First-principles data

rSCAN gives ScInSi2O7 in Imma (remark: doubtful: the cell and its end members may not have kept one structure) a mixing enthalpy with respect to Fd-3m In2Si2O7 and Fd-3m Sc2Si2O7 of 10.77 meV/atom.